First-principles data

| crystal | space group | system | theory | remark | result | experimental value |
|---|---|---|---|---|---|---|
| Ti$_{5}$O$_{9}$ | P1, no. 1 | - | r2SCAN+U and HSE06 | - | maximum TSM electromechanical coupling k² 4.2 %; maximum effective transverse piezoelectric coefficient e$_{31}$,f 1.22 C/m²; maximum piezoelectric energy-harvesting figure of merit (FOM) 5.2 GPa | - |
| Tl2SnAs2S6 | P-3 | holes | HSE06 + SOC | - | 600 K Seebeck coefficient when doped to 1e+18 carriers per cubic centimeter 757 μV/K; 600 K Seebeck coefficient when doped to 1e+19 carriers per cubic centimeter 559 μV/K; 600 K Seebeck coefficient when doped to 1e+20 carriers per cubic centimeter 362 μV/K; 600 K Seebeck coefficient when doped to 1e+21 carriers per cubic centimeter 172 μV/K | - |
| BiSc$_{6}$O$_{12}$ | R-3, no. 148 | - | r2SCAN meta-GGA | - | F$_{vib}$(50 K) 63 meV/atom; F$_{vib}$(100 K) 61 meV/atom; F$_{vib}$(200 K) 53 meV/atom; F$_{vib}$(298 K) 37 meV/atom; F$_{vib}$(600 K) -49 meV/atom; F$_{vib}$(1000 K) -219 meV/atom | - |
| MnAl2Te4 | I-42m | - | r2SCAN+rVV10 | - | √⟨u_c²⟩ of Mn at 298 K 0.121 Å; √⟨u_⊥c²⟩ of Mn at 298 K 0.133 Å; √⟨u_c²⟩ of Al at 298 K 0.122 Å; √⟨u_⊥c²⟩ of Al at 298 K 0.114 Å; √⟨u_c²⟩ of Te at 298 K 0.116 Å; √⟨u_⊥c²⟩ of Te at 298 K 0.116 Å | - |
| TmPdIn | P-62m, no. 189 | - | r2SCAN meta-GGA | - | ħω_p,a 3.0 eV; Drude plasma energy ħω_p in the c direction 5.4 eV | - |
| Mn$_{5}$SiB$_{2}$ | I4/mcm, no. 140 | - | r2SCAN meta-GGA | - | F$_{vib}$(50 K) 62 meV/atom; F$_{vib}$(100 K) 61 meV/atom; F$_{vib}$(200 K) 54 meV/atom; F$_{vib}$(298 K) 38 meV/atom; F$_{vib}$(600 K) -46 meV/atom; F$_{vib}$(1000 K) -214 meV/atom | - |
| ZnSnSbP | Cc, no. 9 | - | r2SCAN meta-GGA | - | Fröhlich-model mass m* of valence-band holes 0.27 m_0; electron Fröhlich mass 0.055 m_0 | - |
| Ca$_{2}$NiPt$_{2}$ | Immm, no. 71 | - | PBEsol + SOC | - | electron-phonon coupling parameter λ$_{ep}$ 0.12; percentage of the electron-phonon coupling constant λ from the three lowest branches 36 %; T$_{c}$ 0.00 K; superconducting critical temperature T$_{c}$ (anisotropic calculation) 0.00 K; Sommerfeld constant γ including the electron-phonon factor (1 + λ) 5.0 mJ/(K² mol of formula units); DOS at E$_{F}$ summed over both spin channels 0.38 per eV per atom | - |
| Cu$_{3}$PO$_{4}$ | P-43m, no. 215 | - | HSE06 + SOC | - | number density of carriers of each sign without doping at 600 K 1.8e+15 per cm³; number density of carriers of each sign without doping at 900 K 1.4e+17 per cm³ | - |
| Nd$_{3}$NiAlS$_{7}$ | P6$_{3}$, no. 173 | - | r2SCAN and HSE06 | signs depend on the cell's orientation | piezoelectric modulus e$_{14}$ -0.04 C/m²; piezoelectric modulus e$_{15}$ 0.10 C/m²; piezoelectric modulus e$_{31}$ 0.11 C/m²; piezoelectric modulus e$_{33}$ -1.08 C/m² | - |
| scheelite-type LaAsO$_{4}$ | - | electrons | r2SCAN + SOC | - | maximum PF/τ at 300 K 22 ×10¹⁰ W/(m K² s); maximum PF/τ at 600 K 34 ×10¹⁰ W/(m K² s); maximum PF/τ at 900 K 34 ×10¹⁰ W/(m K² s) | - |
| SrCa2ZnSe4 | Cmcm | - | r2SCAN+rVV10 | has imaginary modes | softest phonon mode frequency (negative if unstable) -41 1/cm; ω$_{max}$ 267 1/cm; zone-center wavenumber ν$_{LO}$ of the highest longitudinal mode 267 1/cm | - |
| Cu$_{2}$GeSe$_{3}$ | Cc, no. 9 | at 300 K | r2SCAN meta-GGA | - | Λ$_{median}$ of heat-carrying phonons 160 nm; v$_{median}$ of heat-carrying phonons 2.2 km/s; median lifetime of the phonons responsible for heat conduction 52 ps | - |
| YMgIn | P-62m | - | r2SCAN meta-GGA | - | 1D u$_{rms}$(Y) at 0 K 0.042 Å; 1D u$_{rms}$(Mg) at 0 K 0.060 Å; 1D u$_{rms}$(In) at 0 K 0.039 Å | - |
| BaSc$_{2}$F$_{8}$ | C2/m, no. 12 | - | r2SCAN meta-GGA | - | ε$_{∞}$ 2.69; ionic permittivity 9.31; refractive index (RI) 1.64; birefringence Δn 0.033; reflectance in the transparent region below the gap 0.059; clamped-ion polarisability 11.6 Å³ per formula unit | - |
| shandite Co$_{3}$InSnS$_{2}$ | - | - | r2SCAN meta-GGA | - | dω_max/dP 3.5 cm-1/GPa; mode Grüneisen parameter of the highest-frequency phonon 0.92; lowest Grüneisen parameter among modes from 50 cm-1 upward 0.74; incompressibility 112 GPa | - |
| In$_{5}$As$_{3}$S$_{3}$ | Pmm2, no. 25 | holes | HSE06 + SOC | - | maximum PF/τ at 300 K 6.0 ×10¹⁰ W/(m K² s); maximum PF/τ at 600 K 12 ×10¹⁰ W/(m K² s); maximum PF/τ at 900 K 16 ×10¹⁰ W/(m K² s) | - |
| Sr$_{3}$Mo$_{2}$N$_{6}$ | Imm2, no. 44 | - | r2SCAN meta-GGA | - | average on-site IFC (Sr) 109 N/m; average on-site IFC (Mo) 653 N/m; average on-site IFC (N) 229 N/m | - |
| Pb$_{4}$Fe$_{3}$O$_{8}$Cl | P4/mmm, no. 123 | - | r2SCAN+U | - | energy above the convex hull 19 meV/atom; mass density 8.14 g/cm^3; ΔH$_{f}$ (incl. SOC) -1.427 eV atom⁻¹ | density = 7.7 g/cm³ (hematophanite) |
| Hf$_{2}$TeS$_{6}$ | C2/m, no. 12 | at 300 K | r2SCAN+rVV10 | - | a-axis lattice thermal conductivity of a single 100 nm grain 1.8 W/m·K; lattice thermal conductivity κ$_{L}$ of an individual 100 nm crystallite along the b axis 4.0 W/m·K; lattice thermal conductivity κ$_{L}$ of an individual 100 nm crystallite along the c axis 1.5 W/m·K | - |
| MgRuSn$_{4}$ | I4/mcm, no. 140 | - | r2SCAN meta-GGA | without LO-TO splitting | highest phonon wavenumber at q = 0 (without LO–TO splitting) 281 1/cm | - |
| Ti2AlC MAX phase | P63/mmc | C 1s core level, reference: graphite, in space group 194 | r2SCAN meta-GGA | - | XPS binding energy referenced to E$_{F}$ 281.60 eV; core-level binding energy shift -2.80 eV; initial-state contribution to the binding energy shift -1.66 eV; relaxation contribution to the binding energy shift -1.14 eV | - |
| L10 MnGa | P4/mmm, no. 123 | - | r2SCAN meta-GGA | - | mean coefficient of linear thermal expansion at 100 K 10.9 ×10⁻⁶ K⁻¹; mean coefficient of linear thermal expansion at 200 K 15.6 ×10⁻⁶ K⁻¹; mean coefficient of linear thermal expansion at 300 K 16.8 ×10⁻⁶ K⁻¹; mean coefficient of linear thermal expansion at 400 K 17.3 ×10⁻⁶ K⁻¹; mean coefficient of linear thermal expansion at 500 K 17.5 ×10⁻⁶ K⁻¹; mean coefficient of linear thermal expansion at 700 K 17.8 ×10⁻⁶ K⁻¹ | - |
| La$_{4}$O$_{4}$Se$_{3}$ | Amm2, no. 38 | at 600 K | r2SCAN meta-GGA | - | κ$_{L}$ along a 2.5 W/m·K; b-direction phonon thermal conductivity k$_{ph}$ 3.0 W/m·K; phonon thermal conductivity parallel to c 1.3 W/m·K | - |